DFT results

When interstitial O atom in the vicinity of the a-HfO₂/a-SiO₂ interface (z = 5.3 Å into a-HfO₂ (z = 0 at interface 1), nearest bonded atoms 2 O at q = +2 and 3 Hf at q = -2) is calculated with DFT (r2SCAN) (remark: one site in one model; a metastable level in HSE06; the glass itself may hold the carrier; the defect moves or rebonds away from this site; not converged with the cell's size; the same calculation in HSE06 missed its lab check), the E(+1/0) − E_V, with E_V of amorphous HfO₂ is 0.20 eV.